Calculated properties

CrPt2Pd [P4/mmm]; LDA+SOC; density of states within about 0.2 eV of the Fermi level 1.271 states/eV per atom; largest spin moment on one atom 2.550 μB; largest orbital moment on one atom, in size 0.065 μB
TiSi (titanium monosilicide) [P4/mmm]; HSE12+SOC; density of states within about 0.2 eV of the Fermi level 0.346 states/eV per atom; mean Fermi velocity 6.159 10⁵ m/s
TaNi2B2 [I4/mmm], on the lattice of HfNi2B2; PBEsol+SOC; density of states within about 0.2 eV of the Fermi level 0.632 states/eV per atom
BaWF6 [Fm-3m], +1% uniaxial strain along [001]; vdW-DF3-opt1 (remark: doubtful: the average over energy may be far from the value at the Fermi level itself, and can even change the other way); density of states within about 0.2 eV of the Fermi level 1.940 states/eV per atom